gas-phase dissociative ionization e⁻ + LaCp2Br → LaCpBr + Cp⁺ + 2 e⁻ by PBE0-D3(BJ)//ωB97X-D3(BJ) (remark: not checked against measurements) -> thermochemical threshold at 0 K 12.53 eV
gas-phase dissociative ionization e⁻ + AlCl2(NEt2) → AlCl2⁺ + NEt2 + 2 e⁻ by CCSD(T)//ωB97X-D3(BJ) (remark: not checked against measurements) -> thermochemical threshold at 0 K 11.87 eV
gas-phase dissociative ionization e⁻ + BPhCl2 → BPhCl⁺ + Cl + 2 e⁻ by PBE0-D3(BJ)//ωB97X-D3(BJ) (remark: not checked against measurements) -> thermochemical threshold at 0 K 11.55 eV
gas-phase dissociative ionization e⁻ + SnCl(NMe2)2 → SnCl(NMe2) + NMe2⁺ (rearranged) + 2 e⁻ by B2GP-PLYP-D3(BJ)//ωB97X-D3(BJ) (remark: not checked against measurements) -> thermochemical threshold at 0 K 6.39 eV
the gas-phase ion-pair formation e⁻ + Co(CO)(NO)(N2) → Co(CO)(NO)⁻ + N2⁺ + e⁻ by CCSD(T)//ωB97X-D3(BJ) (remark: not checked against measurements; some of this molecule's thresholds have a large triples correction) -> thermochemical threshold at 0 K 14.83 eV
the gas-phase dissociative ionization e⁻ + LaCl3(NMe3) → LaCl2(NMe3)⁺ + Cl + 2 e⁻ by PBE0-D3(BJ)//ωB97X-D3(BJ) (remark: not checked against measurements) -> thermochemical threshold at 0 K 10.54 eV
the gas-phase dissociative ionization e⁻ + W(PF3)4 → W(PF3)3⁺ + PF3 + 2 e⁻ by PBE0-D3(BJ)//ωB97X-D3(BJ) (remark: not checked against measurements) -> thermochemical threshold at 0 K 10.04 eV
gas-phase dissociative ionization e⁻ + Pt(CO)2(PMe3) → Pt(CO)(PMe3)⁺ + CO + 2 e⁻ by r2SCAN-D4//ωB97X-D3(BJ) (remark: not checked against measurements) -> thermochemical threshold at 0 K 8.85 eV
gas-phase dissociative ionization e⁻ + MgCp(SiH3) → Mg(SiH3) + Cp⁺ + 2 e⁻ by PBE0-D3(BJ)//ωB97X-D3(BJ) (remark: not checked against measurements) -> thermochemical threshold at 0 K 11.76 eV
gas-phase dissociative electron attachment e⁻ + MoCl(PMe3) → Mo(PMe3)⁻ (as loosely held pieces) + Cl by PBE0-D3(BJ)//ωB97X-D3(BJ) (remark: not checked against measurements) -> thermochemical threshold at 0 K 4.90 eV
gas-phase dissociative ionization e⁻ + Al(EtCp)Me2 → Al(EtCp)Me + CH3⁺ + 2 e⁻ by CCSD(T)//ωB97X-D3(BJ) (remark: not checked against measurements) -> thermochemical threshold at 0 K 13.10 eV
gas-phase dissociative ionization e⁻ + Sc(NH2)(OEt)2 → Sc(NH2)(OEt) + OEt⁺ (rearranged) + 2 e⁻ by B2GP-PLYP-D3(BJ)//ωB97X-D3(BJ) (remark: not checked against measurements) -> thermochemical threshold at 0 K 11.36 eV
gas-phase dissociative electron attachment e⁻ + BMe2(CH2SiMe3) → BMe2 + CH2SiMe3⁻ by ωB97M-V//ωB97X-D3(BJ) (remark: not checked against measurements) -> thermochemical threshold at 0 K 3.70 eV
the gas-phase dissociative ionization e⁻ + WFCl5 → WCl5⁺ + F + 2 e⁻ by CCSD(T)//ωB97X-D3(BJ) (remark: not checked against measurements; some of this molecule's thresholds have a large triples correction) -> thermochemical threshold at 0 K 12.35 eV
gas-phase dissociative electron attachment e⁻ + Hf(OMe)3(OSiMe3) → Hf(OMe)2(OSiMe3) + OCH3⁻ by B2GP-PLYP-D3(BJ)//ωB97X-D3(BJ) (remark: not checked against measurements) -> thermochemical threshold at 0 K 3.72 eV
the gas-phase dissociative ionization e⁻ + GeH3(hmds) → GeH2(hmds) + H⁺ + 2 e⁻, hmds: bis(trimethylsilyl)amido by r2SCAN-D4//ωB97X-D3(BJ) (remark: not checked against measurements) -> thermochemical threshold at 0 K 16.92 eV